| crystal | symmetry | theory | E_form [eV per atom] | experiment |
|---|---|---|---|---|
| Ta₃Nb₂O₁₁ClF | #63 | r2SCAN+D4 | -2.93 | - |
| MoTeSe | #58 | r2SCAN+rVV10 | -0.52 | - |
| In₂WO₄ | #139 | DFT (r2SCAN) | -1.57 | - |
| Hf₄N₅ | #12 | DFT (r2SCAN) | -1.90 | - |
| Ba₂SrUO₆ | #225 | hybrid DFT (HSE06) | -3.14 | Ba2SrUO6 (perovskite type): formation enthalpy -3257.3 kJ/mol (298.15 K, solution calorimetry) |
| Li₁₆Ba₆Pd₇ | #225 | DFT (r2SCAN) | -0.23 | - |
| Bi₇Cu₈Au(P₂Se₆)₈ | #5 | HSE06+D3 | -0.20 | - |
| Ni2Cu2Zn3Sn | Pn-3m | DFT (r2SCAN) | -0.09 | - |